DFT results

Formula & Method & Remark & E$_{th}$ (thermochemical, 0 K) [eV] \\
\hline
the gas-phase ion-pair formation e⁻ + Sn(NHMe)(NEtMe) → Sn(NHMe)⁻ + NEtMe⁺ (rearranged) + e⁻ & r2SCAN-D4//ωB97X-D3(BJ) & not checked against measurements & 7.12 \\